α-cristobalite SiO2(101) with 4.9 single silanols per nm², reaction Al-O-H* + TiCl4 → Al-O-TiCl3* + HCl (next cycle's ligand exchange; following O-H* + AlMe3 → O-AlMe2* + CH4 and then O-AlMe2* + H2O → O-AlMe(OH)* + CH4 and then O-AlMe(OH)* + H2O → O-Al(OH)2* + CH4; the grafted Al is bonded to one O and one OH of the surface), 1.63 nm² cell
functional: RPBE//r²SCAN+rVV10
remark: not checked against measurements; the starting surface has a lower form
reactant Ead (negative for exothermic adsorption): 0.16 eV
reaction energy after byproduct desorption, relative to the separated reactants: -0.24 eV
ΔE (separated reactants → adsorbed products, before desorption): -0.09 eV
desorption energy of the gas-phase product: -0.15 eV

(110) surface of silicon with every outermost atom terminated by a single hydrogen atom, etch step (*Si)(*SiH)2Si• + CH2F2(g) → (*Si)(*SiH)2SiF + CH2F(g) (the dangling bond taking F from CH2F2), computational cell spanning 1.25 nm² in the surface plane
functional: HSE06-D3(BJ)//r²SCAN+rVV10
remark: not checked against measurements
initial-state adsorption energy Ead (negative for binding): -0.13 eV
reaction energy ΔEr (free reactants → free products): -0.47 eV
energy of the adsorbed products relative to the separated reactants: -0.58 eV
desorption energy of the gas-phase product: 0.12 eV

bare Ge(100)-p(2×2), buckled-dimer reconstruction, reaction Zr(NMe2)4 → Zr(NMe2)3* + NMe2* (dissociative adsorption), cell cross-section 1.28 nm² parallel to the surface
functional: RPBE//r²SCAN+rVV10
remark: not checked against measurements
pre-reaction adsorption energy, negative when bound: -0.16 eV
ΔE_rxn from the separated reactants to the product: 0.33 eV
reaction energy relative to the separated reactants, product at the best site found: 0.19 eV